We ran HSE06 on CsKBe2Br6 (Cm) and found that its mean separation ⟨d⟩ between cesium and its 8 closest neighbors is 3.750 Å and its mean separation ⟨d⟩ between potassium and its 8 closest neighbors is 3.661 Å.